Simulation summary

r²SCAN run on SnZrO4 (No. 65) finished: total (electronic + ionic) dielectric constant = 18.4
r2SCAN+U and HSE06 run on LiMnF4·H2O (No. 62) finished: total (electronic + ionic) dielectric constant = 6.4
r²SCAN run on KCd(CO3)F (P-6c2) finished: total (electronic + ionic) dielectric constant = 7.6
r2SCAN and r2SCAN+rVV10 run on P (No. 6) finished: total (electronic + ionic) dielectric constant = 7.9 [measured: P (yellow, I-43m): static permittivity = 4.1 (298 K)]
r2SCAN and HSE06 run on Er2CuGe4O12 (P-1) finished: total (electronic + ionic) dielectric constant = 8.2
r2SCAN+U and HSE06 run on MoZnF6 (No. 148) finished: total (electronic + ionic) dielectric constant = 6.9
r2SCAN and r2SCAN+rVV10 run on Cs3Lu2Cl9 (R-3c) finished: total (electronic + ionic) dielectric constant = 6.2
r2SCAN and r2SCAN+rVV10 run on ordered Mg0.5Hg0.5Te (No. 122) finished: total (electronic + ionic) dielectric constant = 12.8